With DFT (PBEsol), we obtain for Cu at the fcc Al Σ9 (221)[1-10] symmetric tilt GB (Γ = 1/0.96 atoms/nm²) (remark: the same calculation in r2SCAN missed its lab check) an impurity segregation energy from substitutional solution in bulk aluminum, energetically most favourable site (negative if bound) of -0.40 eV.